Computed values

DFT (r2SCAN) predicts that W<sub>5</sub>Mo<sub>4</sub>Cr (space group P4/mmm) has a reflectivity at 450 nm of 57 %, a reflectivity at 550 nm of 54 %, a reflectivity at 633 nm of 54 % and a reflectivity at 650 nm of 55 %. DFT (r2SCAN) gives kiddcreekite (Cu<sub>6</sub>SnWS<sub>8</sub>) a 3d-projected electron count per Cu site in the occupied bands of 9.7, a centre of gravity of the occupied Cu 3d states with respect to the top of the valence band of -2.32 eV, a 5s-projected electron count per Sn site in the occupied bands of 1.2, a centre of gravity of the occupied Sn 5s states with respect to the top of the valence band of -8.83 eV, a 5p-projected electron count per Sn site in the occupied bands of 2.0 and a 5d-projected electron count per W site in the occupied bands of 4.9. r2SCAN+U gives Na2Cu(SeO4)2 (space group P-1) a mean Cu spin magnetic moment including the spin polarization it induces of 1 Bohr magnetons. DFT (r2SCAN) predicts that Ba3CaPa2O9 (space group P-3m1) has a nearest-neighbour bond length d(Pa–O) of 2.11 Å, a nearest-neighbour bond length d(Ca–O) of 2.29 Å and a nearest-neighbour bond length d(Ba–O) of 2.99 Å. DFT (r2SCAN) gives MgS<sub>2</sub>O<sub>7</sub> (space group P-1) a bulk modulus B of 37 GPa. DFT (r2SCAN) predicts that Pd<sub>5</sub>AuSn<sub>3</sub> (space group P6<sub>3</sub>/mcm) has a width of the hyperbolic frequency range of 0.00 eV and a mean imaginary dielectric constant ε₂ due to interband transitions at wavelengths of 800 to 2500 nm of 39. DFT (r2SCAN) gives DyZn<sub>5</sub>Al<sub>3</sub> (space group I4/mmm) an ε<sub>2</sub> at 3 eV excluding the intraband (Drude) term of 19 and an ε<sub>2</sub> at 5 eV excluding the intraband (Drude) term of 5.2. DFT (r2SCAN) gives Nb<sub>3</sub>V<sub>2</sub>W<sub>3</sub> (space group Immm) a nearest-neighbour bond length d(V–W) of 2.58 Å, a nearest-neighbour bond length d(Nb–V) of 2.71 Å and a nearest-neighbour bond length d(Nb–W) of 2.78 Å. DFT (r2SCAN) gives Ti<sub>2</sub>MnCo<sub>5</sub>B<sub>2</sub> (space group P4/mbm) an EFG V<sub>zz</sub> (Ti) of -1.27 ×10²¹ V/m², an asymmetry parameter of the electric field gradient at Ti of 0.86, a Ti quadrupolar coupling constant C<sub>Q</sub> (absolute value) of 7.57 MHz, a highest Ti NQR frequency of 1.49 MHz, an EFG V<sub>zz</sub> (Mn) of -1.96 ×10²¹ V/m² and an asymmetry parameter of the electric field gradient at Mn of 0.00. DFT (r2SCAN) gives Nd<sub>2</sub>Co<sub>3</sub>Ge<sub>5</sub> (space group Ibam) a total magnetization excluding 4f moments of 0.91 μB per formula unit, a magnetization excluding 4f moments of 0.063 T and a P(E<sub>F</sub>) in % without 4f magnetic moments of -12. r2SCAN+U+rVV10 gives MgInTiCl<sub>6</sub> (space group Cc) a formation energy per atom of -1.76 eV atom⁻¹. r2SCAN+U shifted to the HSE06 gap predicts that Fe3O4 (space group Imma) has a theoretical absorption onset relative to the band gap of 0.63 eV, a direct absorption edge (α = 10 μm⁻¹) of 1.60 eV, a coefficient of direct absorption for 589 nm light of 1.1 per μm and a maximum theoretical PV efficiency for a 0.5-micrometer-thick absorber (direct absorption only) of 16.9 %.